Formula & Symmetry & Case & Theory & Remark & Result \\
\hline
Cu & Fm-3m & free-standing 3.92 nm thick (111) film, 19 atomic layers & RPBE on rescaled r2SCAN geometries & this method missed its lab check on elements' work functions & WF 4.58 eV \\
an adlayer of atomic Mo on Mo/N-terminated β-Mo2N(001) & - & 1.08 nm² cell & rev-vdW-DF2 & lies above a mixture of thinner and denser layers in rev-vdW-DF2 & Φ at 3.7 adsorbates per nm² 4.33 eV; mean Bader partial charge summed over each adsorbate, at 3.7 adsorbates per square nanometer 0.11 e; Φ at 5.6 adsorbates per nm² 4.33 eV; mean Bader partial charge summed over each adsorbate, at 5.6 adsorbates per square nanometer 0.10 e; Φ at 13.0 adsorbates per nm² 4.36 eV; mean Bader partial charge summed over each adsorbate, at 13.0 adsorbates per square nanometer 0.10 e \\
epitaxial Zn film lattice-matched in plane to the bare TaC(100) substrate & - & 2 ML & r2SCAN+rVV10 & - & work function (WF) 3.94 eV; minimum interatomic distance between the first monolayer and substrate C 2.08 Å; first-layer Bader charge per atom 0.15 e; top-layer spin magnetic moment per atom (Hirshfeld, absolute value) 0.00 μ_B \\
PF3 on IrAl(110) with mixed Al/Ir termination & - & surface cell area 1.02 nm² & rev-vdW-DF2 & - & Φ at 3.9 adsorbates per nm² 5.19 eV; mean Bader partial charge summed over each adsorbate, at 3.9 adsorbates per square nanometer 0.05 e; Φ at 4.9 adsorbates per nm² 5.14 eV; mean Bader partial charge summed over each adsorbate, at 4.9 adsorbates per square nanometer 0.03 e; Φ at 5.9 adsorbates per nm² 5.07 eV; mean Bader partial charge summed over each adsorbate, at 5.9 adsorbates per square nanometer 0.04 e \\
coherently strained Rh on Pt(100) & - & 1 ML coverage & r2SCAN+rVV10 & - & work function (WF) 5.09 eV; minimum interatomic distance between the first monolayer and substrate Pt 2.68 Å; first-layer Bader charge per atom 0.09 e; top-layer spin magnetic moment per atom (Hirshfeld, absolute value) 1.16 μ_B; d-band center of the top layer relative to the Fermi level -1.70 eV \\
one Hf atom on free-standing graphene with a divacancy whose 4 rim atoms are replaced by N and O in turn & - & where it lands, in a periodic sheet of 70 atoms & r2SCAN+rVV10 & - & Φ (atom side) 3.86 eV \\
single W atom on free-standing graphene with an N-doped divacancy (4 rim C atoms replaced by N) & - & as-landed position, N_sheet = 70 with PBC & r2SCAN+rVV10 & - & Φ (atom side) 3.90 eV \\
Rh & Fm-3m & free-standing 1.1 nm thick (111) film, 5 atomic layers, with 8 Cl atoms/nm² adsorbed in an ordered layer on the top face & DFT-r2SCAN & this method missed its lab check on elements' work functions & work function Φ averaged over both faces 5.13 eV \\
CHC-covered Si-terminated C49-TiSi2(021) surface (cell axes a < c < b) & - & surface cell area 1.36 nm² & rev-vdW-DF2 & - & Φ at 0.7 adsorbates per nm² 4.84 eV; mean Bader partial charge summed over each adsorbate, at 0.7 adsorbates per square nanometer -1.93 e; Φ at 3.7 adsorbates per nm² 4.38 eV; mean Bader partial charge summed over each adsorbate, at 3.7 adsorbates per square nanometer -2.07 e \\
bare (110) face of tungsten & - & full inhibitor layer of pentanenitrile (bound by BuCN → C5H8N* + ½ H2), grafting density 2.7 molecules/nm², 1.48 nm² simulation cell & r2SCAN+rVV10 & - & surface work function 3.40 eV \\
H adatom overlayer on Mo(321) & - & surface cell area 1.11 nm² & rev-vdW-DF2 & - & Φ at 16.2 adsorbates per nm² 5.18 eV; mean Bader partial charge summed over each adsorbate, at 16.2 adsorbates per square nanometer -0.41 e; Φ at 21.6 adsorbates per nm² 5.23 eV; mean Bader partial charge summed over each adsorbate, at 21.6 adsorbates per square nanometer -0.38 e; Φ at 23.4 adsorbates per nm² 5.21 eV; mean Bader partial charge summed over each adsorbate, at 23.4 adsorbates per square nanometer -0.36 e \\
an adlayer of Cp on Al-terminated Al3Ta(110) & - & 1.4 nm² cell & rev-vdW-DF2 & - & Φ at 2.9 adsorbates per nm² 4.30 eV; mean Bader partial charge summed over each adsorbate, at 2.9 adsorbates per square nanometer -0.75 e; Φ at 3.6 adsorbates per nm² 4.23 eV; mean Bader partial charge summed over each adsorbate, at 3.6 adsorbates per square nanometer -0.75 e; Φ at 4.3 adsorbates per nm² 4.17 eV; mean Bader partial charge summed over each adsorbate, at 4.3 adsorbates per square nanometer -0.80 e \\
NiAl & Pm-3m & free-standing 0.4 nm thick (110) film, 2 atomic layers & RPBE on rescaled r2SCAN geometries & this method missed its lab check on elements' work functions & WF 4.64 eV \\
ZrN & Fm-3m & free-standing 1.72 nm thick (111) film, 13 atomic layers, both faces Zr-terminated & PBEsol on rescaled r2SCAN geometries & this method missed its lab check on elements' work functions & WF 4.44 eV \\
pseudomorphic Pt film on the bare W-terminated WC(0001) surface & - & 1 ML coverage & r2SCAN+rVV10 & - & work function (WF) 4.89 eV; minimum interatomic distance between the first monolayer and substrate W 2.67 Å; first-layer Bader charge per atom -0.51 e; top-layer spin magnetic moment per atom (Hirshfeld, absolute value) 0.29 μ_B; d-band center of the top layer relative to the Fermi level -2.97 eV \\
initially clean Ir(111) after adsorption of 1.3 S atoms per nm² & - & 0.76 nm² surface cell & RPBE//r2SCAN+rVV10 & r2SCAN+rVV10 missed its lab check on level shifts & work function (WF) 5.20 eV; work function change relative to the unmodified surface -0.16 eV \\
ruthenium monosilicide (RuSi) & #221 & free-standing 1.09 nm thick (111) film, 13 atomic planes, top and bottom surfaces terminated by silicon & DFT-r2SCAN & this method missed its lab check on elements' work functions & WF 5.19 eV \\
an adlayer of NH3 on Si-terminated HfSi(210) (axes b < c < a) & - & 1.07 nm² cell & rev-vdW-DF2 & - & Φ at 3.7 adsorbates per nm² 2.16 eV; mean Bader partial charge summed over each adsorbate, at 3.7 adsorbates per square nanometer -0.02 e; Φ at 4.7 adsorbates per nm² 2.10 eV; mean Bader partial charge summed over each adsorbate, at 4.7 adsorbates per square nanometer -0.05 e; Φ at 5.6 adsorbates per nm² 2.10 eV; mean Bader partial charge summed over each adsorbate, at 5.6 adsorbates per square nanometer -0.07 e \\
tantalum(III) nitride (TaN) & #187 & free-standing 0.62 nm diameter [0001] nanowire, 8 atoms per unit cell, composition Ta4N4 & RPBE on rescaled r2SCAN geometries & this method missed its lab check on elements' work functions; partly reconstructed from the ideal cut & WF 3.61 eV \\
coherently strained Al on Nb(100) & - & 1 ML coverage & r2SCAN+rVV10 & - & work function (WF) 3.90 eV; minimum interatomic distance between the first monolayer and substrate Nb 2.73 Å; first-layer Bader charge per atom -0.04 e; top-layer spin magnetic moment per atom (Hirshfeld, absolute value) 0.00 μ_B \\
coherently strained Co on Ir(100) & - & 1 ML coverage & r2SCAN+rVV10 & - & work function (WF) 4.20 eV; minimum interatomic distance between the first monolayer and substrate Ir 2.57 Å; first-layer Bader charge per atom 0.31 e; top-layer spin magnetic moment per atom (Hirshfeld, absolute value) 2.13 μ_B; d-band center of the top layer relative to the Fermi level -1.80 eV \\
NH3 on Al3Sc(111) with mixed Al/Sc termination & - & surface cell area 1.16 nm² & rev-vdW-DF2 & - & Φ at 0.9 adsorbates per nm² 3.77 eV; mean Bader partial charge summed over each adsorbate, at 0.9 adsorbates per square nanometer 0.00 e; Φ at 3.4 adsorbates per nm² 2.47 eV; mean Bader partial charge summed over each adsorbate, at 3.4 adsorbates per square nanometer -0.05 e; Φ at 4.3 adsorbates per nm² 2.28 eV; mean Bader partial charge summed over each adsorbate, at 4.3 adsorbates per square nanometer -0.09 e \\
columbium (Nb) & #229 & free-standing 0.66 nm thick (100) film, 4 ML thick & RPBE on rescaled r2SCAN geometries & this method missed its lab check on elements' work functions & WF 3.44 eV \\
pseudomorphic Zr film on the bare cubic TaN(100) surface & - & 1 ML coverage & r2SCAN+rVV10 & depends on the slab's thickness, as the crystal is unstable; a soft, vacancy-free slab, unlike the real crystal; the slab's layers can slide, which moves energies by 0.2 eV & work function (WF) 4.07 eV; minimum interatomic distance between the first monolayer and substrate N 2.30 Å; first-layer Bader charge per atom 0.61 e; top-layer spin magnetic moment per atom (Hirshfeld, absolute value) 0.42 μ_B; d-band center of the top layer relative to the Fermi level 1.41 eV \\
Al(111) at zero adsorbate coverage & - & 0.83 nm² surface cell & r2SCAN+rVV10 & - & work function (WF) 4.19 eV \\
adlayer of CO on the Si-terminated (111) surface of CoSi2 & - & surface cell area 1.12 nm² & rev-vdW-DF2 & at best metastable in rev-vdW-DF2; a forced packing, past saturation & Φ at 13.5 adsorbates per nm² 5.37 eV; mean Bader partial charge summed over each adsorbate, at 13.5 adsorbates per square nanometer -0.47 e \\
coherently strained Co on Au(110) & - & 1 ML coverage & r2SCAN+rVV10 & includes a change of the substrate itself; a form with a torn or sheared substrate is lower & work function (WF) 4.34 eV; minimum interatomic distance between the first monolayer and substrate Au 2.56 Å; first-layer Bader charge per atom 0.48 e; top-layer spin magnetic moment per atom (Hirshfeld, absolute value) 2.09 μ_B; d-band center of the top layer relative to the Fermi level -1.34 eV \\
adsorbed layer of O atoms on N/Ti-terminated TiN(100) & - & surface cell area 1.07 nm² & rev-vdW-DF2 & the surface itself rearranges; may be far too high, as forms that rebuild the surface were set aside & Φ at 11.2 adsorbates per nm² 6.49 eV; mean Bader partial charge summed over each adsorbate, at 11.2 adsorbates per square nanometer -0.85 e \\
an adlayer of NH3 on Co(0001) & - & 0.85 nm² cell & rev-vdW-DF2 & at best metastable in rev-vdW-DF2 & Φ at 7.1 adsorbates per nm² 2.55 eV; mean Bader partial charge summed over each adsorbate, at 7.1 adsorbates per square nanometer -0.06 e \\
single Au atom on unsupported graphene with a six-carbon pore, one hexagon in size, whose 6 pore-edge atoms are substituted by N & - & as-landed position, N_sheet = 66 with PBC & r2SCAN+rVV10 & - & Φ (atom side) 4.05 eV \\
NiSi2 & Fm-3m & free-standing 0.62 nm thick (111) film, 6 atomic layers, both faces Si-terminated and cut 0.78 Å above the next Ni layer, with 8 Cl atoms/nm² adsorbed in an ordered layer on the top face & PBEsol on rescaled r2SCAN geometries & this method missed its lab check on elements' work functions & work function Φ averaged over both faces 5.50 eV \\
metallic silver (Ag) & #225 & free-standing 1.74 nm thick (110) film, 12 ML thick & RPBE on rescaled r2SCAN geometries & this method missed its lab check on elements' work functions & WF 3.99 eV \\